Computed values

| crystal | system | method | remark | result |
|---|---|---|---|---|
| cubic diindium trioxide | Ca-on-In substitution (Ca_In), charge +1, spin 1, on the In site with 6 O at a mean 2.18 Å, about Ci symmetry, nucleus: O with 4 In at 2.14 to 2.32 Å, 2.68 Å from the atom with the most spin, mean of 2 alike | r2SCAN on HSE06 geometries | a lower, rearranged state exists; in a test radical the isotropic part was over 25% off the all-electron value | ¹⁷O A_iso -11.5 MHz; ¹⁷O dipolar hyperfine coupling T (A∥ = a_iso + 2T) -13.0 MHz |
| amorphous oxide with a metal composition of In:Ga:Zn = 1:4:1 | O atom (bonded to 1 In and 2 Ga; 3.75 Å from the defect) at interstitial H (charge -1; as H on metal; nearest metals In at 1.9 Å, In at 2.0 Å, Zn at 2.8 Å, In at 2.9 Å and Ga at 3.2 Å) | LAK on r2SCAN geometries | such values missed their lab check; a learned potential made the glass; usually not the lowest form at this charge | ¹⁷O quadrupolar coupling constant C_Q 4.70 MHz |